| Formula | Symmetry | Method | Result |
|---|---|---|---|
| Ba2Pt3AuZn4 | P-4m2 | r2SCAN | field gradient Vzz (Au) 28.6 ×10²¹ V/m²; field gradient's asymmetry (Au) 0.00 |
| tetragonal intermetallic ZrIr4Zn2Sn | P4/mmm | r2SCAN | field gradient Vzz (Ir) 15.2 ×10²¹ V/m²; field gradient's asymmetry (Ir) 0.11 |